With PBEsol on rescaled r2SCAN geometries, we obtain for a free-standing 4.05 nm thick (110) film of NiAl (Pm-3m) (20 atomic layers, 300 K, current along [001]) (remark: not checked against measurements) a ballistic-limit G/W (chemical potential shift Δμ = -0.2 eV) of 49.9 G₀/nm, a ballistic-limit G/W (chemical potential shift Δμ = -0.1 eV) of 49.2 G₀/nm, a ballistic-limit G/W (chemical potential shift Δμ = +0.1 eV) of 47.2 G₀/nm and a ballistic-limit G/W (chemical potential shift Δμ = +0.2 eV) of 45.9 G₀/nm.
With PBE0-D3(BJ), we obtain for gaseous [InCl2(OH)]2 a permanent electric dipole moment of 0.03 D, a HOMO energy, E_HOMO of -9.28 eV, a computed E_LUMO − E_HOMO of 6.55 eV, a ZPVE of 87.0 kJ mol⁻¹, a S⦵(298 K) of 494 J/(mol K) and a harmonic wavenumber of the most intense infrared absorption of 463 cm⁻¹.
Calculations on a Si dangling bond (backed by three Si, a centre of the Pb family) with added NH2 near the interface of SiO₂ layer on Si(001) (model no. 3) (0.9 angstroms inside the silicon from interface 1) with HISS (remark: one site in one model; the site was built around H, so may be tight; a lower structure may be missing; not checked against measurements) yield a passivation reaction energy (negative if exothermic) exchanging atoms with N2 molecules and H2 molecules (Fermi level at mid-gap of Si) of -2.43 eV and a NH₃ passivation energy E_pass with 1/2 H₂ evolved (E_F = E_v + E_g/2 of Si, exothermic if negative) of -1.20 eV.
Calculations on the reaction O-H* + Mo(NMe2)4 → O-Mo(NMe2)3* + HNMe2 (Mo(NMe2)4 = tetrakis(dimethylamido)molybdenum) on OH-terminated amorphous TiO₂ (4.1 OH nm⁻²) (in-plane cell area 1.46 nm²) with optB88-vdW//r2SCAN+rVV10 (remark: r2SCAN+rVV10 missed its lab check on barriers; a lower path may exist; one patch of a glass that a learned potential made) yield a transition-state energy referenced to the reactants at infinite separation of -1.90 eV.